According to DFT-r2SCAN, the lanthanum niobium silicide LaNbSi3 [P63/mmc] has a volume of 19.6 Å³/atom.
At the DFT-r2SCAN level, Lu3InO [Pm-3m] shows a volume of 19.9 Å³/atom.